Computed values

When cubic CaDyReH6 (#216) is calculated with PBEsol, quasi-harmonic to first order, the mean linear thermal expansivity at 300 K calculated with the PBEsol functional is 15.8 ppm/°C and the GGA-PBEsol mean Grüneisen coefficient at 300 K is 1.69.
When Y2PdAg2 (I4/mmm) is calculated with PBEsol, quasi-harmonic to first order, the mean linear thermal expansivity at 300 K calculated with the PBEsol functional is 14.4 ppm/°C, the PBEsol mean coefficient of linear thermal expansion (CLTE) between 300 and 1000 K is 14.8 ppm/°C, the GGA-PBEsol mean Grüneisen coefficient at 300 K is 2.00 and the isochoric thermal pressure coefficient at 300 K calculated with the PBEsol functional is 3.97 MPa/K.
When NaDyPb2 (P4/mmm) is calculated with PBEsol, quasi-harmonic to first order, the mean linear thermal expansivity at 300 K calculated with the PBEsol functional is 23.7 ppm/°C and the GGA-PBEsol mean Grüneisen coefficient at 300 K is 1.67.
When cubic CaScReH6 (#216) is calculated with PBEsol, quasi-harmonic to first order, the mean linear thermal expansivity at 300 K calculated with the PBEsol functional is 22.5 ppm/°C and the GGA-PBEsol mean Grüneisen coefficient at 300 K is 2.20.
When zincblende GeSi (#216) is calculated with PBEsol, quasi-harmonic to first order, the mean linear thermal expansivity at 300 K calculated with the PBEsol functional is 4.3 ppm/°C, the PBEsol mean coefficient of linear thermal expansion (CLTE) between 300 and 1000 K is 5.1 ppm/°C and the GGA-PBEsol mean Grüneisen coefficient at 300 K is 0.61.
When BaOsPF (P4/nmm) is calculated with PBEsol, quasi-harmonic to first order, the mean linear thermal expansivity at 300 K calculated with the PBEsol functional is 9.8 ppm/°C, the PBEsol mean coefficient of linear thermal expansion (CLTE) between 300 and 1000 K is 10.4 ppm/°C and the GGA-PBEsol mean Grüneisen coefficient at 300 K is 1.33.
When tetragonal Al4Si9P3 (#115) is calculated with PBEsol, quasi-harmonic to first order, the mean linear thermal expansivity at 300 K calculated with the PBEsol functional is 2.2 ppm/°C, the PBEsol mean coefficient of linear thermal expansion (CLTE) between 300 and 1000 K is 3.2 ppm/°C, the GGA-PBEsol mean Grüneisen coefficient at 300 K is 0.33 and the isochoric thermal pressure coefficient at 300 K calculated with the PBEsol functional is 0.55 MPa/K.
We ran PBEsol, quasi-harmonic to first order on TaW (Pm-3m) and found that its mean linear thermal expansivity at 300 K calculated with the PBEsol functional is 5.4 ppm/°C, its PBEsol mean coefficient of linear thermal expansion (CLTE) between 300 and 1000 K is 5.7 ppm/°C and its GGA-PBEsol mean Grüneisen coefficient at 300 K is 1.72.